Computed values

Task: estimate the PBEsol result for Hf substituting for Y in Y6MoO12 (R-3) (1 in 12).
Answer: computed highest occupied to lowest unoccupied eigenvalue gap 0.041 eV

Q: What does LDA+SOC give for tin monoarsenide (SnAs) (I4mm, tetragonal)?
A: The near-Fermi-level density of states (DOS, window half-width ≈ 0.2 eV) is 0.278 states/eV per atom and the average Fermi velocity is 12.79 10⁵ m/s.

Q: What does r2SCAN give for a substitutional Ir impurity at the Cu site in L12 AuCu3 (Pm-3m, cubic) (1-in-24 replacement)?
A: The near-Fermi-level density of states (DOS, window half-width ≈ 0.4 eV) is 0.297 states/eV per atom.

Q: What does r2SCAN give for a neutral Ga antisite on the Ni site (13-fold site) in YNi4GaAl2 (R-3m, rhombohedral) (32-atom supercell)?
A: The average outward displacement of the defect's nearest neighbors is 0.044 Å and the greatest distance moved by any host atom is 0.151 Å.

Task: estimate the PET-MAD-S 1.6 (machine-learned potential) result for TaRu2In (P4/mmm).
Answer: softest optical mode frequency at q = 0 (negative if unstable) 107.5 cm⁻¹

Q: What does PBEsol give for a (100)-oriented ordered Mg0.5Hg0.25Zn0.25Se surface (I-42m, tetragonal) (8.9 Å thick film)?
A: The mean nearest-neighbour (NN) spacing is 2.559 Å, the film thickness measured between the outermost atomic centers is 9.005 Å and the shortest interatomic distance is 2.423 Å.

Q: What does r2SCAN give for a (100)-oriented WSi2C3 surface (Imm2, orthorhombic) (4.6 Å thick film)?
A: The work function Φ is 4.67 eV.

Q: What does OFR2 give for Al2B3P4As (R3m, rhombohedral) (remark: doubtful: it includes the strain energy of another functional's geometry)?
A: The formation enthalpy is -0.25 eV atom⁻¹.